## hexagonal hafnium monosilicide (10$\bar{1}$0) surface (P6$_{3}$/mmc, no. 194), thickness t = 15.9 Å
MS2 results
remark: doubtful: it includes the strain energy of another functional's geometry
specific surface energy: 1.5 J/m²

## trigonal N$_{3}$Ti$_{2}$Zr (10$\bar{1}$0) surface (P$\bar{3}$m1, no. 164), thickness t = 10.6 Å
r2SCAN+rVV10 results
remark: doubtful: it includes the strain energy of another functional's geometry
specific surface energy: 3.0 J/m²

## orthorhombic CoPW (001) surface (Pnma, no. 62), thickness t = 13.5 Å
r2SCAN+SOC results
remark: doubtful: it includes the strain energy of another functional's geometry
specific surface energy: 2.6 J/m²

## trigonal ordered Cd$_{0.5}$Hg$_{0.5}$Te (11$\bar{2}$0) surface (P3m1, no. 156), thickness t = 6.9 Å
PBE results
remark: doubtful: it includes the strain energy of another functional's geometry
specific surface energy: 0.1 J/m²

## hexagonal Pt$_{2}$Si$_{3}$ (0001) surface (P6$_{3}$/mmc, no. 194), thickness t = 6.0 Å
PET-OMAD-S (machine-learned potential) results
specific surface energy: 1.3 J/m²

## trigonal IPZn$_{2}$ (11$\bar{2}$0) surface (P3m1, no. 156), thickness t = 8.1 Å
PET-OMat-S (machine-learned potential) results
specific surface energy: 0.2 J/m²

## γ′-Co$_{3}$Nb (111) surface, thickness t = 8.3 Å
MACE-MPA-0 (machine-learned potential) results
specific surface energy: 2.2 J/m²

## orthorhombic CGeSi$_{2}$ (100) surface (Pmn2$_{1}$, no. 31), thickness t = 10.2 Å
PW91 results
remark: doubtful: it includes the strain energy of another functional's geometry
specific surface energy: 0.9 J/m²

## cubic trilithium antimonide (110) surface (Fm$\bar{3}$m, no. 225), thickness t = 13.9 Å
PBEsol results
remark: doubtful: it includes the strain energy of another functional's geometry
specific surface energy: 0.6 J/m²

## MnTiAsSb (P3m1), (11-20) surface, 5.6 Å film
PBE results
specific surface energy: 1.2 J/m²

## C14 Mn$_{2}$Ta (10$\bar{1}$0) surface, thickness t = 8.2 Å
r2SCAN results
remark: doubtful: it includes the strain energy of another functional's geometry
specific surface energy: 3.4 J/m²

## rutile hafnium dioxide (110) surface, thickness t = 6.9 Å
r2SCAN+rVV10 results
specific surface energy: 1.2 J/m²

## BaZnO2 (P3121), (10-10) surface, 11.9 Å film
rigid-ion Morse (force field) results
specific surface energy: 1.1 J/m²

## tetragonal tungsten silicide (110) surface, thickness t = 11.3 Å
PBEsol results
specific surface energy: 2.5 J/m²

## fluorite-type LaH2 (Fm-3m), (110) surface, 7.9 Å film
PBE results
remark: doubtful: it includes the strain energy of another functional's geometry
specific surface energy: 0.8 J/m²

## PtPdGeSi (Pmn21), (100) surface, 3.6 Å film
PBEsol results
remark: doubtful: it includes the strain energy of another functional's geometry
specific surface energy: 1.3 J/m²

## η-AuSn$_{4}$ (001) surface (Ccce, no. 68), thickness t = 13.0 Å
r2SCAN results
specific surface energy: 0.5 J/m²

## hexagonal Mn$_{3}$Pt (10$\bar{1}$0) surface (P6$_{3}$/mmc, no. 194), thickness t = 8.9 Å
PET-OMat-S (machine-learned potential) results
specific surface energy: 2.3 J/m²

## monoclinic BCsSe$_{3}$ (001) surface (P2$_{1}$/c, no. 14), thickness t = 6.1 Å
PBE+D3(BJ) results
remark: doubtful: it includes the strain energy of another functional's geometry
specific surface energy: 0.3 J/m²

## tetragonal AgAl$_{2}$Co (110) surface (P4/mmm, no. 123), thickness t = 8.1 Å
PBEsol results
specific surface energy: 1.6 J/m²

## wurtzite GaSb (P63mc), (10-10) surface, 7.5 Å film
PBEsol results
specific surface energy: 0.5 J/m²

## tetragonal Ga$_{4}$Ti$_{2}$Y (101) surface (I4/mmm, no. 139), thickness t = 8.3 Å
r2SCAN results
remark: doubtful: it includes the strain energy of another functional's geometry
specific surface energy: 1.5 J/m²

## rhombohedral PdPtSi$_{4}$ (11$\bar{2}$0) surface (R$\bar{3}$m, no. 166), thickness t = 8.7 Å
PBE results
specific surface energy: 0.8 J/m²

## TiIrSi2 (P21/m), (001) surface, 6.0 Å film
r2SCAN+rVV10 results
remark: doubtful: it includes the strain energy of another functional's geometry
specific surface energy: 2.2 J/m²

## RhPb2 (I4/mcm), (101) surface, 8.8 Å film
PBE results
remark: doubtful: it includes the strain energy of another functional's geometry
specific surface energy: 0.5 J/m²

## B31 nickel monosilicide (001) surface, thickness t = 5.5 Å
r2SCAN results
remark: doubtful: it includes the strain energy of another functional's geometry
specific surface energy: 2.0 J/m²

## orthorhombic NbSi$_{4}$Ti (110) surface (F222, no. 22), thickness t = 6.2 Å
r2SCAN+SOC results
remark: doubtful: it includes the strain energy of another functional's geometry
specific surface energy: 2.5 J/m²

## orthorhombic TaW$_{2}$ (001) surface (Fmmm, no. 69), thickness t = 6.8 Å
PBE results
remark: doubtful: it includes the strain energy of another functional's geometry
specific surface energy: 3.3 J/m²

## hexagonal indium metal (10$\bar{1}$0) surface (P6$_{3}$/mmc, no. 194), thickness t = 8.7 Å
PBEsol results
specific surface energy: 0.4 J/m²
observed: In (I4/mmm): mean surface energy = 0.6 J/m²

## fcc Fe (Fm-3m), (110) surface, 7.4 Å film
PBE results
specific surface energy: 2.5 J/m²
observed: Fe (fcc, Fm-3m): mean surface energy = 2.2 J/m²

## Ba2Mg (I4/mcm), (101) surface, 11.2 Å film
MACE-MPA-0 (machine-learned potential) results
specific surface energy: 0.3 J/m²

## TiWGe (P-62m), (10-10) surface, 18.2 Å film
PBE results
remark: doubtful: it includes the strain energy of another functional's geometry
specific surface energy: 2.1 J/m²